Computed values

crystal  system  method  remark  principal ¹¹B hyperfine coupling constant of smallest magnitude [MHz]  principal ¹¹B hyperfine coupling constant with the second-largest absolute value [MHz]  largest-magnitude principal value of the ¹¹B hyperfine tensor [MHz]  core contribution to A_iso(¹¹B) [MHz]
cubic boron nitride  Ti_B, charge 0, spin 1/2, about D2d symmetry, nucleus: B with 4 N at 1.56 to 1.57 Å, 3.61 Å from the atom with the most spin, mean of 4 alike  hybrid DFT (HSE06)  in a test radical the isotropic part was over 25% off the all-electron value  -0.44  -0.46  1.32  0.01